{"formula": "GeAsSe", "sg": "C2/m, no. 12", "case": "ultrathin sheet, 2 layers", "xc": "r²SCAN+D3(BJ)", "cleaving energy [J m⁻²]": 0.38}
{"formula": "Ga2S3", "sg": "Cmc2_1, no. 36", "case": "ultrathin sheet, 2 layers", "xc": "HSE06+D3", "cleaving energy [J m⁻²]": 0.25}
{"formula": "CdClI", "sg": "P2_1/m, no. 11", "case": "ultrathin sheet, 3 layers", "xc": "PET-OMAD-S+D3(BJ) (machine-learned potential)", "cleaving energy [J m⁻²]": 0.31}
{"formula": "Sn2Se3", "sg": "P-3m1, no. 164", "case": "ultrathin sheet, 1 layer", "xc": "optB88-vdW", "cleaving energy [J m⁻²]": 0.42}
{"formula": "HfSSe", "sg": "C2/m, no. 12", "case": "ultrathin sheet, 5 layers", "xc": "rVV10", "cleaving energy [J m⁻²]": 0.38}
{"formula": "ZrW2O8", "sg": "P-3m1, no. 164", "case": "ultrathin sheet, 1 layer", "xc": "r²SCAN+D3(BJ)", "cleaving energy [J m⁻²]": 0.54}
{"formula": "HfSn2S6", "sg": "P-31m, no. 162", "case": "ultrathin sheet, 1 layer", "xc": "HSE06+D3", "cleaving energy [J m⁻²]": 0.21}
{"formula": "GeTe", "sg": "R-3m, no. 166", "case": "ultrathin sheet, 2 layers", "xc": "r²SCAN+rVV10", "cleaving energy [J m⁻²]": 0.29}
{"formula": "NaAlP2Se6", "sg": "C2, no. 5", "case": "ultrathin sheet, 2 layers", "xc": "r²SCAN+D3(BJ)", "cleaving energy [J m⁻²]": 0.28}
{"formula": "HfSn3S5Se3", "sg": "Pm", "case": "sheet, 1 layer", "xc": "r²SCAN+D3(BJ)", "cleaving energy [J m⁻²]": 0.29}
{"formula": "ZrSeTe", "sg": "C2/m, no. 12", "case": "ultrathin sheet, 1 layer", "xc": "r²SCAN+D3(BJ)", "cleaving energy [J m⁻²]": 0.34}
{"formula": "MoTe2", "sg": "P-6m2, no. 187", "case": "ultrathin sheet, 2 layers", "xc": "r²SCAN+rVV10", "cleaving energy [J m⁻²]": 0.28}
{"formula": "SnPt3S8", "sg": "P2/m", "case": "sheet, 1 layer", "xc": "HSE06+D3", "cleaving energy [J m⁻²]": 0.28}
{"formula": "SnZrO3", "sg": "R-3, no. 148", "case": "ultrathin sheet, 2 layers", "xc": "rVV10", "cleaving energy [J m⁻²]": 0.33}
{"formula": "AcFBrI", "sg": "R3m, no. 160", "case": "ultrathin sheet, 3 layers", "xc": "r²SCAN+D3(BJ)", "cleaving energy [J m⁻²]": 0.19}
{"formula": "HfSn2Se6", "sg": "P-31m", "case": "sheet, 2 layers", "xc": "rev-vdW-DF2", "remark": "doubtful: two programs disagree under rev-vdW-DF2", "cleaving energy [J m⁻²]": 0.31}